First-principles data

1. unsupported (101) nanosheet comprising 8 cationic layers of orthorhombic Pca21-Hf<sub>0.5</sub>Zr<sub>0.5</sub>O<sub>2</sub>, polar axis c, Hf and Zr in alternate planes, with 1 × (3 O replaced by 2 N) on each face per 37 Å² cell, faces named by its polarization as cut: r²SCAN+rVV10 (remark: not checked against measurements; the film left that phase as it relaxed, and what it became depends on the search) surface excess stress per side of the slab, parallel to the 5.04 Å cell axis (negative if compressive) -3.36 N/m, half the slab's total excess 2D stress perpendicular to the 5.04 Å lattice vector (tensile positive) 6.87 N/m, magnitude of the shear component of the excess stress per face along the 5.04 Å axis 0.08 N/m